LiZn2AlSe4 (#121) by MACE-MPA-0 (machine-learned potential) => polycrystalline shear modulus in the Voigt-Reuss-Hill approximation 23.32 GPa, polycrystalline Young's modulus (Hill) 60.28 GPa, elastic stiffness c11 66.53 GPa, elastic stiffness c12 36.44 GPa, elastic stiffness c13 40.30 GPa, elastic stiffness c33 69.25 GPa
ZrGaAl2 (#139), at 20 GPa by rVV10 => min. optical phonon freq. at Γ (imag. as negative) 98.90 1/cm